r2SCAN with independent particles and HSE06's gap, at long wavelengths predicts that Hg2PtI6 [P-1] (gap: HSE06, wavelength: 589, thickness: 500) has a long-wave refractive index by independent particles of 2.54 and a long-wave birefringence by independent particles of 0.337.

r2SCAN with independent particles and HSE06's gap, at long wavelengths predicts that Sr₂WO₄F₂ [P-1] (gap: HSE06, wavelength: 589, thickness: 500) has a long-wave refractive index by independent particles of 1.75 and a long-wave birefringence by independent particles of 0.026.

r2SCAN+D4 with independent particles and HSE06's gap, at long wavelengths predicts that zirconium niobium iodide (ZrNbI₅) [P-1] (gap: HSE06, wavelength: 589, thickness: 500) has a long-wave refractive index by independent particles of 2.73 and a long-wave birefringence by independent particles of 0.642.

r2SCAN with independent particles and HSE06's gap, at long wavelengths predicts that silver palladium chloride (Ag₂PdCl₅) [P-1] (gap: HSE06, wavelength: 589, thickness: 500) has a long-wave refractive index by independent particles of 4.17 and a long-wave birefringence by independent particles of 3.953.

r2SCAN with independent particles and HSE06's gap, at long wavelengths predicts that Cs2InGaH4 [P21/m] (gap: HSE06, wavelength: 589, thickness: 500) has a long-wave refractive index by independent particles of 2.37 and a long-wave birefringence by independent particles of 1.033.

r2SCAN with independent particles and G0W0's gap, at long wavelengths predicts that RbNa2BO3 [Pmmn] (gap: G0W0, wavelength: 589, thickness: 500) has a long-wave refractive index by independent particles of 1.52 and a long-wave birefringence by independent particles of 0.032.

r2SCAN with independent particles and HSE06's gap, at long wavelengths predicts that thorium titanium oxide (ThTiO₄) [I4₁/amd] (gap: HSE06, wavelength: 589, thickness: 500) has a long-wave refractive index by independent particles of 1.99 and a long-wave birefringence by independent particles of 0.148.

r2SCAN+U with independent particles and HSE06's gap, at long wavelengths predicts that lanthanum chromate(V) [P6₂22] (gap: HSE06, wavelength: 589, thickness: 500) has a long-wave refractive index by independent particles of 1.93 and a long-wave birefringence by independent particles of 0.144.

r2SCAN+U with independent particles and HSE06's gap, at long wavelengths gives zinc manganese oxide (ZnMn₄O₅) [I-4] (gap: HSE06, wavelength: 589, thickness: 500) a long-wave refractive index by independent particles of 2.01 and a long-wave birefringence by independent particles of 0.009.

r2SCAN+U with independent particles and HSE06's gap, at long wavelengths gives sodium manganese oxide (Na₃Mn₂O₅) [P-1] (gap: HSE06, wavelength: 589, thickness: 500) a long-wave refractive index by independent particles of 2.15 and a long-wave birefringence by independent particles of 0.123.

r2SCAN+U with independent particles and HSE06's gap, at long wavelengths gives Ba2Ni3F12 [P-1] (gap: HSE06, wavelength: 589, thickness: 500) a long-wave refractive index by independent particles of 1.67 and a long-wave birefringence by independent particles of 0.073.

r2SCAN with independent particles and HSE06's gap, at long wavelengths gives thallium silver sulfide (TlAgS) [Cmcm] (gap: HSE06, wavelength: 589, thickness: 500) a long-wave refractive index by independent particles of 2.99 and a long-wave birefringence by independent particles of 0.196.

r2SCAN with independent particles and G0W0's gap, at long wavelengths predicts that K2MgCdBr6 [Pmn21] (gap: G0W0, wavelength: 589, thickness: 500) has a long-wave refractive index by independent particles of 1.74 and a long-wave birefringence by independent particles of 0.004.

r2SCAN with independent particles and HSE06's gap, at long wavelengths predicts that EuB₂O₃F₂ [P31m] (gap: HSE06, wavelength: 589, thickness: 500) has a long-wave refractive index by independent particles of 1.66 and a long-wave birefringence by independent particles of 0.008.

r2SCAN+U with independent particles and r2SCAN+U's gap, at long wavelengths predicts that Ba2CrRuO6 [Fm-3m] (gap: own, wavelength: 589, thickness: 500) has a long-wave refractive index by independent particles of 2.89 and a long-wave birefringence by independent particles of 0.000.

r2SCAN with independent particles and HSE06's gap, at long wavelengths predicts that rubidium potassium oxide (RbKO) [P4/nmm] (gap: HSE06, wavelength: 589, thickness: 500) has a long-wave refractive index by independent particles of 1.75 and a long-wave birefringence by independent particles of 0.040.

r2SCAN with independent particles and HSE06's gap, at long wavelengths predicts that Fr₂GeH₆ [Fm-3m] (gap: HSE06, wavelength: 589, thickness: 500) has a long-wave refractive index by independent particles of 1.83 and a long-wave birefringence by independent particles of 0.000.

r2SCAN+rVV10 with independent particles and HSE06's gap, at long wavelengths gives Zr₂Br₃Cl [Pm] (gap: HSE06, wavelength: 589, thickness: 500) a long-wave refractive index by independent particles of 3.09 and a long-wave birefringence by independent particles of 1.473.

r2SCAN with independent particles and G0W0's gap, at long wavelengths predicts that magnesium disulfate [P2₁] (gap: G0W0, wavelength: 589, thickness: 500) has a long-wave refractive index by independent particles of 1.48 and a long-wave birefringence by independent particles of 0.007.

r2SCAN+rVV10 with independent particles and G0W0's gap, at long wavelengths gives sodium strontium selenide (Na₂SrSe₂) [P-3m1] (gap: G0W0, wavelength: 589, thickness: 500) a long-wave refractive index by independent particles of 1.95 and a long-wave birefringence by independent particles of 0.004.

r2SCAN+rVV10 with independent particles and HSE06's gap, at long wavelengths gives sphalerite-type cadmium(II) telluride (gap: HSE06, wavelength: 589, thickness: 500) a long-wave refractive index by independent particles of 2.68 and a long-wave birefringence by independent particles of 0.000. Experiment gives CdTe (F-43m) a refractive index of 2.67 (infrared).

r2SCAN+rVV10 with independent particles and HSE06's gap, at long wavelengths predicts that magnesium iridium hydride (Mg₂IrH₅) [Cmcm] (gap: HSE06, wavelength: 589, thickness: 500) has a long-wave refractive index by independent particles of 2.43 and a long-wave birefringence by independent particles of 0.263.

r2SCAN with independent particles and HSE06's gap, at long wavelengths predicts that barium iridium hydride (Ba₂IrH₅) [Cc] (gap: HSE06, wavelength: 589, thickness: 500) has a long-wave refractive index by independent particles of 2.55 and a long-wave birefringence by independent particles of 0.275.

r2SCAN+D4 with independent particles and HSE06's gap, at long wavelengths gives HfONH [Pnma] (gap: HSE06, wavelength: 589, thickness: 500) a long-wave refractive index by independent particles of 2.20 and a long-wave birefringence by independent particles of 0.067.

r2SCAN+rVV10 with independent particles and HSE06's gap, at long wavelengths gives sodium indium bromide (NaIn₄Br₅) [Immm] (gap: HSE06, wavelength: 589, thickness: 500) a long-wave refractive index by independent particles of 2.58 and a long-wave birefringence by independent particles of 0.240.

r2SCAN+rVV10 with independent particles and HSE06's gap, at long wavelengths gives Cs₄Sn₃I₂Br₁₀ [C2/m] (gap: HSE06, wavelength: 1550, thickness: 500) a long-wave refractive index by independent particles of 2.83 and a long-wave birefringence by independent particles of 0.411.

r2SCAN+rVV10 with independent particles and G0W0's gap, at long wavelengths gives orthorhombic strontium tin oxide [Pnma] (gap: G0W0, wavelength: 589, thickness: 500) a long-wave refractive index by independent particles of 1.89 and a long-wave birefringence by independent particles of 0.011.

r2SCAN+rVV10 with independent particles and HSE06's gap, at long wavelengths predicts that CsTlCl3 [Fm-3m] (gap: HSE06, wavelength: 1064, thickness: 500) has a long-wave refractive index by independent particles of 2.07 and a long-wave birefringence by independent particles of 0.000.

r2SCAN with independent particles and HSE06's gap, at long wavelengths predicts that sodium strontium phosphide (NaSrP) [P-62m] (gap: HSE06, wavelength: 589, thickness: 500) has a long-wave refractive index by independent particles of 2.61 and a long-wave birefringence by independent particles of 0.021.

r2SCAN+U with independent particles and HSE06's gap, at long wavelengths predicts that trinickel tellurate [R-3] (gap: HSE06, wavelength: 589, thickness: 500) has a long-wave refractive index by independent particles of 2.02 and a long-wave birefringence by independent particles of 0.087.

r2SCAN with independent particles and HSE06's gap, at long wavelengths predicts that scheelite strontium tungsten oxide (gap: HSE06, wavelength: 589, thickness: 500) has a long-wave refractive index by independent particles of 1.91 and a long-wave birefringence by independent particles of 0.031. In the lab, it shows a refractive index of 1.8719 (at 589 nm, along c).

r2SCAN with independent particles and HSE06's gap, at long wavelengths gives calcium cobalt hydride (Ca₂CoH₅) [I4mm] (gap: HSE06, wavelength: 589, thickness: 500) a long-wave refractive index by independent particles of 2.46 and a long-wave birefringence by independent particles of 0.395.